SrHgAsH (No. 156) / DFT (PBEsol) (remark: without LO-TO splitting) / highest Γ-point phonon frequency: 1162 1/cm
Ge₃N₂O₃ (No. 63) / MACE-MPA-0 (machine-learned potential) (remark: without LO-TO splitting) / highest Γ-point phonon frequency: 741 1/cm
BaBO₃ (No. 1) / DFT (PBEsol) (remark: without LO-TO splitting) / highest Γ-point phonon frequency: 1403 1/cm
CuGePS (No. 160), +1.12% shear strain between [1-100] and [11-20] / PET-OMAD-S (machine-learned potential) (remark: without LO-TO splitting) / highest Γ-point phonon frequency: 398 1/cm
HgInPSe (No. 160) / r2SCAN meta-GGA (remark: without LO-TO splitting) / highest Γ-point phonon frequency: 303 1/cm
BaAg₃In (No. 107) / r2SCAN meta-GGA (remark: without LO-TO splitting) / highest Γ-point phonon frequency: 150 1/cm
La₃O₄At (No. 123) / PET-MAD-S 1.6 (machine-learned potential) (remark: without LO-TO splitting) / highest Γ-point phonon frequency: 481 1/cm
RbMgAuTe₂ (No. 67) / PET-OMAD-S (machine-learned potential) (remark: without LO-TO splitting) / highest Γ-point phonon frequency: 281 1/cm